Simulation summary

MgSnTeO₆ (space group No. 150), 300 K
functional: r2SCAN
lattice heat conductivity: 8.5 W m⁻¹ K⁻¹
monoisotopic lattice thermal conductivity: 8.7 W m⁻¹ K⁻¹
lattice thermal conductivity of a polycrystal with 100 nm grains: 4.6 W m⁻¹ K⁻¹
lattice thermal diffusivity: 3.3 mm²/s
ρc_v: 2.59 MJ/(m³ K)
mode-heat-capacity-weighted average anharmonic linewidth as a percentage of frequency: 1.1

α-PbO₂, 600 K
functional: r2SCAN
lattice thermal conductivity along the a axis: 4.8 W m⁻¹ K⁻¹
b-axis lattice thermal conductivity: 3.2 W m⁻¹ K⁻¹
LTC along the c-axis: 4.4 W m⁻¹ K⁻¹